First-principles data

- InAlN2 (Pmc21, no. 26), Ca_Al: the study of a defect (r²SCAN, against HSE06's band edges, with one trapped carrier's self-interaction removed) energy of formation of the defect with the Fermi energy at the gap centre, in the growth limit that favours it 2.69 eV
- Zr5SnSb3 (P63/mcm, no. 193), (11-22) surface plane: r2SCAN specific surface energy 1.08 J/m2
- Ag2CuSbTe4 (I-42m): HSE06 theoretical band gap 0.00 eV
- MgZnO2 (P3m1, no. 156): r2SCAN formation energy -2.25 eV/atom
- Ge2TeSe (Pmc21, no. 26): r²SCAN+D4 ρ 5.53 g/cm^3, formation energy with respect to competing phases 49 meV per atom
- Sc2Hf3Ge4 (P21/c, no. 14): r²SCAN+rVV10 degree of elongation of the equilibrium particle shape 1.03, particle flatness (Wulff model) 1.08, surface area fraction of the dominant form on the equilibrium crystal shape 16.8 %, surface energy weighted by Wulff facet area fractions 1.86 J/m2, energy of formation for a particle 5 nanometres in size -0.583 eV/atom, Wulff crystal sphericity 0.96
- La2GaGe2 (Immm, no. 71): r²SCAN+rVV10 (remark: the magnetic order is undecided) magnetic moment 0.08 μB/atom
- L12 hafnium trialuminide, He_i: r2SCAN (remark: in a cell of 16 atoms) interstitial helium binding energy -2.80 eV, effective volume of one added helium atom 7.6 Å^3
- MgZnSn2As4 (I-4, no. 82), Na_Zn: the study of a defect (r²SCAN+rVV10, against HSE06's band edges) energy of formation of the defect with the Fermi energy at the gap centre, in the growth limit that favours it 1.28 eV, defect formation energy at mid-gap on the lowest-energy site under the most favorable growth conditions 1.28 eV
- BaRhIn2 (Cmcm): r2SCAN ρ 7.46 g/cm^3, formation energy with respect to competing phases -13 meV per atom, energy of cohesion 3.66 eV/atom, N(E_F) 0.44 per eV per atom
- Mg3NiO4 (Pm-3m, no. 221), V_Ni[0]: r²SCAN+U change in total cell magnetization due to one vacancy 0.00 μ_B
- SrAu10Zn2 (Fmmm, no. 69): r2SCAN volume per atom 18.8 Å3/atom
- Ca3Sb2Te2S4 (R-3m): HSE06 theoretical smallest direct gap 1.54 eV
- BaGe3SiO9 (P-6c2, no. 188): r2SCAN volume per atom 13.5 Å3/atom
- CsHg2Bi (Pnma, no. 62): r2SCAN formation energy -0.29 eV/atom
- Ga2GeSe (P-4m2), (001) surface: r²SCAN+rVV10 specific surface energy 0.92 J/m2